Calculated properties

Crystal & Case & Method & Remark & Result \\
\hline
the aqueous cleavage of the Ge-O bond of GeF3-OSi(OH)3 (a cluster model of a silicate of Ge) by HCl & 3 further explicit waters, etchant at 1 mol/L, its parts already together, associative path & LC-ωPBE-D3(BJ)/SMD//B3LYP-D4 & this method missed its lab check; in ωB97M-V/SMD it lies below a neighboring minimum, so is no barrier from that side & Gibbs free energy of TS3 (H transfer) relative to the separated reactants at 25 °C -31.1 kJ mol⁻¹; G(TS4) − G(separated reactants) for H transfer at 25 °C -20.2 kJ mol⁻¹ \\
aqueous cleavage of the Si-As bond of SiH2(OH)-AsH2 (a cluster model of arsenic-doped silicon) by acid hydrolysis with H3O⁺ & 3 further explicit waters, etchant at 1 mol/L, associative path & DLPNO-CCSD(T)/CBS//B3LYP-D4 plus ωB97M-V/SMD solvation & this method missed its lab check; the vibrations don't confirm a saddle; probably too high, as the hydronium must stay beside the bond & Gibbs free energy of TS3 (Si-As bond cleavage and H transfer) relative to the separated reactants at 25 °C 49.3 kJ mol⁻¹ \\
hydrolytic cleavage of the silicon–oxygen bond of the SiO$_2$ model compound SiF$_3$-OSiH$_3$ by H$_3$O⁺ in aqueous acid & 1 further explicit water, etchant at 1 mol/L, associative path & DLPNO-CCSD(T)/CBS//B3LYP-D4 plus ωB97M-V/SMD solvation & this method missed its lab check; in ωB97M-V/SMD it lies below a neighboring minimum, so is no barrier from that side; with so few waters the separated reactants lie too high, so the etchant seems too reactive & G$_{rel}$ of the 3rd TS (Si-O bond-breaking step, T = 25 °C, zero at isolated reactants) 80.7 kJ mol⁻¹ \\
In–As bond cleavage in In(OH)$_2$(H$_2$O)-AsH$_2$ (a cluster model of InAs) by HF in aqueous solution & no further explicit waters, etchant at 1 mol/L, a path on which the metal first binds the new group & ωB97M-V/SMD//B3LYP-D4 & this method missed its lab check; in ωB97M-V/SMD it lies below a neighboring minimum, so is no barrier from that side; includes the metal's uptake of water; the metal may hold too few waters & G$_{rel}$ of the 3rd TS (In-As bond-breaking step, T = 25 °C, zero at isolated reactants) 20.4 kJ mol⁻¹ \\
aqueous Si-O bond scission in Si(NH$_2$)$_3$-OSiH$_3$, a silicon oxynitride cluster, by HF in the presence of H$_3$PO$_4$ & 3 further explicit waters, etchant at 1 mol/L, its parts already together, associative path & LC-ωPBE-D3(BJ)/SMD//B3LYP-D4 & this method missed its lab check; in ωB97M-V/SMD it lies below a neighboring minimum, so is no barrier from that side & Gibbs free energy of TS3 (H transfer) relative to the separated reactants at 25 °C -68.4 kJ mol⁻¹ \\